Relaxed structures from a DFT study of GeTe (R3m); polar rhombohedral structure, in tension along [2-1-10]

They can include metastable forms, forms that only their symmetry keeps from distorting, and reference structures, such as a clean host or a free molecule. Many lattices were held, and may come from another functional.

The crystal (GeTe), relaxed in r2SCAN with its tensile strain held at 1% and its other strains free:
{"group": "Cm", "cell": {"a": 7.237, "b": 4.232, "c": 4.376, "beta": 123.04}, "sites": [["Ge", "2a", 0.2686, 0.5, 0.3036], ["Te", "2a", 0.2314, 0, 0.6964]]}

The crystal (GeTe), relaxed in r2SCAN with its tensile strain held at 2.5% and its other strains free:
{"group": "Cm", "cell": {"a": 7.212, "b": 4.294, "c": 4.334, "beta": 122.68}, "sites": [["Ge", "2a", 0.2694, 0.5, 0.3035], ["Te", "2a", 0.2306, 0, 0.6965]]}

The crystal (GeTe), relaxed in r2SCAN with its tensile strain held at 5% and its other strains free:
{"group": "Cm", "cell": {"a": 7.172, "b": 4.399, "c": 4.279, "beta": 122.12}, "sites": [["Ge", "2a", 0.2706, 0.5, 0.3041], ["Te", "2a", 0.2294, 0, 0.6959]]}

The crystal (GeTe), relaxed in r2SCAN with its tensile strain held at 7.5% and its other strains free:
{"group": "Cm", "cell": {"a": 7.128, "b": 4.504, "c": 4.237, "beta": 121.55}, "sites": [["Ge", "2a", 0.2285, 0, 0.6943], ["Te", "2a", 0.2715, 0.5, 0.3057]]}

The crystal (GeTe), relaxed in r2SCAN with its tensile strain held at 10% and its other strains free:
{"group": "Cm", "cell": {"a": 7.079, "b": 4.609, "c": 4.2, "beta": 120.93}, "sites": [["Ge", "2a", 0.2276, 0, 0.6923], ["Te", "2a", 0.2724, 0.5, 0.3077]]}

The crystal (GeTe), relaxed in r2SCAN with its tensile strain held at 12.5% and its other strains free:
{"group": "Cm", "cell": {"a": 7.022, "b": 4.713, "c": 4.17, "beta": 120.24}, "sites": [["Ge", "2a", 0.227, 0, 0.6898], ["Te", "2a", 0.273, 0.5, 0.3102]]}

The crystal (GeTe), relaxed in r2SCAN with its tensile strain held at 15% and its other strains free:
{"group": "Cm", "cell": {"a": 6.937, "b": 4.818, "c": 4.147, "beta": 119.27}, "sites": [["Ge", "2a", 0.2265, 0, 0.6853], ["Te", "2a", 0.2735, 0.5, 0.3147]]}

The crystal (GeTe), relaxed in r2SCAN with its tensile strain held at 17.5% and its other strains free:
{"group": "Cm", "cell": {"a": 6.823, "b": 4.923, "c": 4.126, "beta": 117.9}, "sites": [["Ge", "2a", 0.2261, 0, 0.6798], ["Te", "2a", 0.2739, 0.5, 0.3202]]}

The crystal (GeTe), relaxed in r2SCAN with its tensile strain held at 25% and its other strains free:
{"group": "Cm", "cell": {"a": 6.429, "b": 5.237, "c": 4.107, "beta": 113.63}, "sites": [["Ge", "2a", 0.2277, 0, 0.6585], ["Te", "2a", 0.2723, 0.5, 0.3415]]}

The crystal (GeTe), relaxed in r2SCAN with its tensile strain held at 27.5% and its other strains free:
{"group": "Cm", "cell": {"a": 6.28, "b": 5.342, "c": 4.104, "beta": 112.67}, "sites": [["Ge", "2a", 0.2303, 0, 0.6497], ["Te", "2a", 0.2697, 0.5, 0.3503]]}

The crystal (GeTe), relaxed in r2SCAN with its tensile strain held at 22.5% and its other strains free:
{"group": "Cm", "cell": {"a": 6.558, "b": 5.132, "c": 4.102, "beta": 114.94}, "sites": [["Ge", "2a", 0.2266, 0, 0.6662], ["Te", "2a", 0.2734, 0.5, 0.3338]]}

The crystal (GeTe), relaxed in r2SCAN with its tensile strain held at 20% and its other strains free:
{"group": "Cm", "cell": {"a": 6.705, "b": 5.028, "c": 4.112, "beta": 116.5}, "sites": [["Ge", "2a", 0.2259, 0, 0.6739], ["Te", "2a", 0.2741, 0.5, 0.3261]]}

The crystal (GeTe), relaxed in PBEsol with its tensile strain held at 1% and its other strains free:
{"group": "Cm", "cell": {"a": 7.196, "b": 4.206, "c": 4.208, "beta": 124.45}, "sites": [["Ge", "2a", 0.2612, 0.5, 0.2832], ["Te", "2a", 0.2388, 0, 0.7168]]}

The crystal (GeTe), relaxed in PBEsol with its tensile strain held at 2.5% and its other strains free:
{"group": "Cm", "cell": {"a": 7.176, "b": 4.268, "c": 4.169, "beta": 124.1}, "sites": [["Ge", "2a", 0.2371, 0, 0.7176], ["Te", "2a", 0.2629, 0.5, 0.2824]]}

The crystal (GeTe), relaxed in PBEsol with its tensile strain held at 5% and its other strains free:
{"group": "Cm", "cell": {"a": 7.147, "b": 4.373, "c": 4.115, "beta": 123.72}, "sites": [["Ge", "2a", 0.2359, 0, 0.7181], ["Te", "2a", 0.2641, 0.5, 0.2819]]}

The crystal (GeTe), relaxed in PBEsol with its tensile strain held at 7.5% and its other strains free:
{"group": "Cm", "cell": {"a": 7.118, "b": 4.477, "c": 4.06, "beta": 123.29}, "sites": [["Ge", "2a", 0.2345, 0, 0.7187], ["Te", "2a", 0.2655, 0.5, 0.2813]]}

The crystal (GeTe), relaxed in PBEsol with its tensile strain held at 10% and its other strains free:
{"group": "Cm", "cell": {"a": 7.088, "b": 4.581, "c": 4.013, "beta": 122.94}, "sites": [["Ge", "2a", 0.2339, 0, 0.7192], ["Te", "2a", 0.2661, 0.5, 0.2808]]}

The crystal (GeTe), relaxed in PBEsol with its tensile strain held at 12.5% and its other strains free:
{"group": "Cm", "cell": {"a": 7.006, "b": 4.685, "c": 3.961, "beta": 122.05}, "sites": [["Ge", "2a", 0.2338, 0, 0.7163], ["Te", "2a", 0.2662, 0.5, 0.2837]]}

The crystal (GeTe), relaxed in PBEsol with its tensile strain held at 15% and its other strains free:
{"group": "Cm", "cell": {"a": 6.901, "b": 4.789, "c": 3.917, "beta": 120.82}, "sites": [["Ge", "2a", 0.2334, 0, 0.7103], ["Te", "2a", 0.2666, 0.5, 0.2897]]}

The crystal (GeTe), relaxed in PBEsol with its tensile strain held at 20% and its other strains free:
{"group": "Cm", "cell": {"a": 6.65, "b": 4.997, "c": 3.783, "beta": 118.07}, "sites": [["Ge", "2a", 0.2343, 0, 0.7012], ["Te", "2a", 0.2657, 0.5, 0.2988]]}

The crystal (GeTe), relaxed in PBEsol with its tensile strain held at 17.5% and its other strains free:
{"group": "Cm", "cell": {"a": 6.759, "b": 4.893, "c": 3.877, "beta": 119.18}, "sites": [["Ge", "2a", 0.2333, 0, 0.7031], ["Te", "2a", 0.2667, 0.5, 0.2969]]}

The crystal (GeTe), relaxed in RPBE with its tensile strain held at 1% and its other strains free:
{"group": "Cm", "cell": {"a": 7.362, "b": 4.303, "c": 4.482, "beta": 122.78}, "sites": [["Ge", "2a", 0.2694, 0.5, 0.3064], ["Te", "2a", 0.2306, 0, 0.6936]]}

The crystal (GeTe), relaxed in RPBE with its tensile strain held at 2.5% and its other strains free:
{"group": "Cm", "cell": {"a": 7.336, "b": 4.367, "c": 4.439, "beta": 122.42}, "sites": [["Ge", "2a", 0.2702, 0.5, 0.3064], ["Te", "2a", 0.2298, 0, 0.6936]]}

The crystal (GeTe), relaxed in RPBE with its tensile strain held at 5% and its other strains free:
{"group": "Cm", "cell": {"a": 7.295, "b": 4.474, "c": 4.381, "beta": 121.89}, "sites": [["Ge", "2a", 0.2711, 0.5, 0.307], ["Te", "2a", 0.2289, 0, 0.693]]}

The crystal (GeTe), relaxed in RPBE with its tensile strain held at 7.5% and its other strains free:
{"group": "Cm", "cell": {"a": 7.253, "b": 4.58, "c": 4.337, "beta": 121.39}, "sites": [["Ge", "2a", 0.2719, 0.5, 0.3083], ["Te", "2a", 0.2281, 0, 0.6917]]}

The crystal (GeTe), relaxed in RPBE with its tensile strain held at 10% and its other strains free:
{"group": "Cm", "cell": {"a": 7.211, "b": 4.687, "c": 4.31, "beta": 120.9}, "sites": [["Ge", "2a", 0.2276, 0, 0.6892], ["Te", "2a", 0.2724, 0.5, 0.3108]]}

The crystal (GeTe), relaxed in RPBE with its tensile strain held at 12.5% and its other strains free:
{"group": "Cm", "cell": {"a": 7.152, "b": 4.793, "c": 4.289, "beta": 120.21}, "sites": [["Ge", "2a", 0.2268, 0, 0.6856], ["Te", "2a", 0.2732, 0.5, 0.3144]]}

The crystal (GeTe), relaxed in RPBE with its tensile strain held at 15% and its other strains free:
{"group": "Cm", "cell": {"a": 7.066, "b": 4.9, "c": 4.275, "beta": 119.15}, "sites": [["Ge", "2a", 0.226, 0, 0.6803], ["Te", "2a", 0.274, 0.5, 0.3197]]}

The crystal (GeTe), relaxed in RPBE with its tensile strain held at 17.5% and its other strains free:
{"group": "Cm", "cell": {"a": 6.982, "b": 5.006, "c": 4.277, "beta": 118.22}, "sites": [["Ge", "2a", 0.2255, 0, 0.675], ["Te", "2a", 0.2745, 0.5, 0.325]]}

The crystal (GeTe), relaxed in RPBE with its tensile strain held at 22.5% and its other strains free:
{"group": "Cm", "cell": {"a": 6.742, "b": 5.219, "c": 4.304, "beta": 115.82}, "sites": [["Ge", "2a", 0.2261, 0, 0.6609], ["Te", "2a", 0.2739, 0.5, 0.3391]]}

The crystal (GeTe), relaxed in RPBE with its tensile strain held at 25% and its other strains free:
{"group": "Cm", "cell": {"a": 6.586, "b": 5.326, "c": 4.45, "beta": 115.94}, "sites": [["Ge", "2a", 0.2309, 0, 0.6478], ["Te", "2a", 0.2691, 0.5, 0.3522]]}

The crystal (GeTe), relaxed in RPBE with its tensile strain held at 20% and its other strains free:
{"group": "Cm", "cell": {"a": 6.867, "b": 5.113, "c": 4.284, "beta": 117.1}, "sites": [["Ge", "2a", 0.2258, 0, 0.6685], ["Te", "2a", 0.2742, 0.5, 0.3315]]}
